Calculated properties

Within RPBE//rev-vdW-DF2, the surface reaction SiH3Br(ads) → SiH2Br(ads) + H(ads) on ScSi(010) with mixed Sc/Si termination (c < a < b) (remark: not checked against measurements; a bond is so stretched that an adsorbate may be little more than its pieces) is found to have a reaction energy for separately adsorbed reactants and products of -0.60 eV. Within r2SCAN+rVV10, the reaction Si-O + NH3 → Si-NH2 + H-O of one molecule with one Si-O bond in glassy CaMgSi2O6 (at one 1.6 Å bond picked as typical, with the attacked Si bonded to 4 O, and the leaving O to 1 Si, 1 Mg and 1 Ca at angles of 118° and 144° to the bond) (remark: this method missed its lab check on reaction energies; a learned potential made the glass; other bonds change too; the search is unsure in glasses with a metal) is found to have an energy of the product minus that of the free molecule plus the empty glass of 0.90 eV. Within rev-vdW-DF2//r2SCAN+rVV10, the etch step (*Ge)GeF3 + H2O(g) → *GeH + GeF3(OH)(g) (H2O breaking the last Ge-Ge back bond; once the site has reacted with 2 F2) on slab of Ge(111) whose top-layer atoms are each capped with one F (1.25 nm² cell) (remark: not checked against measurements; an adsorbed atom starts beneath the surface; may include the relief of strain in an etched pit; other bonds change too) is found to have a ΔE (separated reactants → separated products) of 0.13 eV, an E(adsorbed products) − E(separated reactants) of -0.44 eV and an E_des of the gaseous product of 0.57 eV. the reaction Rh(cod)(Cp)* + O* → Rh(cyclo[CCHCHCHCH])(cod)* + OH* on Rh(100) (cod: 1,5-cyclooctadiene) was studied in r2SCAN+rVV10//rev-vdW-DF2 (remark: this method puts whole depositions too far uphill; an adsorbate's ring lies on the surface, and has nearly left its metal), where its reaction energy for separately adsorbed reactants and products equals -2.50 eV. Within optB88-vdW//rev-vdW-DF2, the surface reaction BHI2_ads → BHI_ads + I_ads on single-crystal Mo(110) (remark: not checked against measurements) is found to have a reaction energy for separately adsorbed reactants and products of -3.16 eV. Within rev-vdW-DF2, the reaction Al(dmap)* → Al* + dmap* on Al/Cu-terminated η2-CuAl(001) (axes b < c < a) (dmap: 1-dimethylamino-2-propoxide) (remark: this method puts whole depositions too far uphill) is found to have a reaction energy for separately adsorbed reactants and products of 0.28 eV. the reaction Ir(CH2CHCH2)(CO)3* → Ir(CH2CHCH)(CO)3* + H* on Ir(100) was studied in rev-vdW-DF2 (remark: this method puts whole depositions too far uphill), where its reaction energy for separately adsorbed reactants and products equals -0.47 eV. Within optB88-vdW//rev-vdW-DF2, the formation of MoNBr3* and HBr* from Mo(HBr)NBr3* on the Mo/N-terminated (001) facet of β-phase Mo2N (remark: this method puts whole depositions too far uphill) is found to have a reaction energy for separately adsorbed reactants and products of -0.19 eV. The reaction Ti(NMe2)3* → Ti(NMe2)2* + NMe2* (further dissociation; following Ti(NMe2)4 → Ti(NMe2)3* + NMe2*; the grafted Ti is bonded to three Cu of the surface) on adsorbate-free Cu(111) (0.88 nm² cell) was studied in r2SCAN+rVV10 (remark: not checked against measurements), where its reaction energy equals 1.41 eV. Within optB88-vdW//rev-vdW-DF2, WO2F2(ads) → WO2F(ads) + F(ads) on WSi2(112) (tetragonal, Si termination, O precoverage 4.8 nm⁻²) (1.24 nm² cell) (remark: this method puts whole depositions too far uphill; the surface itself rearranges) is found to have a reaction energy for separately adsorbed reactants and products of -0.56 eV. the reaction TaCp2N* → TaCpN* + (Cp)* on N-terminated ε-TaN(10-11) was studied in RPBE//rev-vdW-DF2 (remark: this method puts whole depositions too far uphill; an adsorbate's ring lies on the surface, and has nearly left its metal), where its reaction energy for separately adsorbed reactants and products equals -0.60 eV. the reaction Al(CH3CH(CH2)CH3)3* + NiCl2* → Al(CH3CH(CH2)CH3)3Cl* + NiCl* on Al-terminated Ni2Al3(10-11) was studied in rev-vdW-DF2 (remark: this method puts whole depositions too far uphill), where its reaction energy for separately adsorbed reactants and products equals -0.06 eV. the reaction SiBrI* → SiBr* + I* on Si-terminated Mo5Si3(110) was studied in RPBE//rev-vdW-DF2 (remark: not checked against measurements), where its reaction energy for separately adsorbed reactants and products equals -0.56 eV. the CH3C* → CH2C* + H* step on the (101) face of Al/Cu-terminated θ-CuAl2 was studied in optB88-vdW//rev-vdW-DF2 (remark: not checked against measurements; the surface itself rearranges), where its reaction energy for separately adsorbed reactants and products equals 0.12 eV. The etch step Cl(g) → Cl (on its neighbour Si), with the surface's C-Si (the named bond) parted (the first reaction of Cl• near the C-Si dimer bond of (*Si)2(*SiCl)CCl; C in place of the reacting Si atom) on Si(100)-(2×1):Cl with one Cl on each dimer atom (1.18 nm² cell) was studied in RPBE//r2SCAN+rVV10 (remark: not checked against measurements; its electronic state is in doubt; without the halogen atom's spin-orbit coupling), where its reaction energy referenced to the separated reactants equals -1.45 eV. Within HSE06-D3(BJ)//r2SCAN+rVV10, the reaction O-H* + SiH3(NiPr2) → O-SiH3* + HNiPr2 (first ligand exchange) on hydroxylated monoclinic ZrO2 (001) with a bridging OH density of 7.5 nm⁻² (1.07 nm² cell) (remark: not checked against measurements) is found to have a ΔE_rxn (separated reactants → separated products, best site found) of -0.99 eV. Within r2SCAN+rVV10//rev-vdW-DF2, the reaction Al(CH3)3* → Al(CH3)2* + CH3* on Al/Sc-terminated Al3Sc(111) precovered with 10.3 Sc per nm² (1.16 nm² cell) (remark: this method puts whole depositions too far uphill; the surface itself rearranges; may include the slab's own magnetism; the program warned about an electronic state) is found to have a reaction energy for separately adsorbed reactants and products of -0.15 eV. The etch step *Sr + *OH + HF(g) + HF(g) → *Sr-F + HF(g) + H2O(g) (HF turning OH into H2O, with a second HF as the proton's relay, with its F going to Sr) on hydroxylated tetragonal SrTiO3(001), SrO-ended, with 3.3 OH that bridge two Sr and 3.3 lattice OH per nm² (1.21 nm² cell) was studied in ωB97M-V//r2SCAN+rVV10 (remark: not checked against measurements; other bonds change too; the surface is metastable, as it has a lower form), where its ΔE_rxn (separated reactants → separated products) equals -0.07 eV and its reaction energy to the adsorbed products, referenced to the separated reactants, excluding desorption equals -2.87 eV. the splitting of surface-bound SiH2Cl2 into adsorbed SiH2Cl and one chlorine adatom on the silicon-terminated (111) face of CoSi2 precovered with 5.4 cobalt atoms per square nanometer (1.12 nm² cell) was studied in RPBE//rev-vdW-DF2 (remark: not checked against measurements; an adsorbed state may be short-lived; it may split as it lands), where its reaction energy for separately adsorbed reactants and products equals -0.25 eV. Within rev-vdW-DF2//r2SCAN+rVV10, the ligand transfer F* + SiBr4 → Br* + SiFBr3, which hands Br to a top Al atom (originally bonded to 5 F) on alpha-AlF3 (01-12), 5-fold coordinated site (1.92 nm² cell) (remark: not checked against measurements; the ligand ends on another atom) is found to have a ΔE_rxn (separated reactants → separated products) of -0.10 eV and an energy change on desorption of the gaseous product of 0.09 eV. Within HSE06-D3(BJ)//r2SCAN+rVV10, the ligand transfer F* + AlCl(CH3)2 → CH3* + AlFCl(CH3), which hands CH3 to the added Zn atom (originally bonded to 5 F) on ZnF2(110) with one added ZnF2 unit (1.65 nm² cell) (remark: not checked against measurements; a surface atom is also pulled from its site) is found to have a ΔE_rxn (separated reactants → separated products) of -0.78 eV, a reaction energy to the adsorbed products, referenced to the separated reactants, excluding desorption of -2.75 eV and an energy change on desorption of the gaseous product of 1.97 eV. Within rev-vdW-DF2//r2SCAN+rVV10, the reaction Zn-O-H* + TiCl4 → Zn-O-TiCl3* + HCl (next cycle's ligand exchange; following O-H* + ZnMe2 → O-ZnMe* + CH4 and then O-ZnMe* + H2O → O-Zn(OH)* + CH4; the grafted Zn is bonded to one O and one OH of the surface) on α-cristobalite SiO2(101) with a single-silanol density of 4.9 nm⁻² (1.63 nm² cell) (remark: not checked against measurements; other bonds change too) is found to have a ΔE_rxn (separated reactants → separated products) of -0.31 eV, a ΔE_rxn from separated reactants to products still adsorbed on the surface of -0.60 eV and an energy required to desorb the gaseous product of 0.29 eV. the reaction HfH(NH2)(Cp)* → HfH(Cp)* + NH2* on Hf/N-terminated HfN(100) was studied in RPBE//rev-vdW-DF2 (remark: this method puts whole depositions too far uphill), where its reaction energy for separately adsorbed reactants and products equals 0.92 eV. the reaction HfCp2Cl2* + H* → HfCpCl2* + CpH* on Si-terminated HfSi(210) (axes b < c < a) was studied in rev-vdW-DF2 (remark: this method puts whole depositions too far uphill), where its reaction energy for separately adsorbed reactants and products equals -0.21 eV.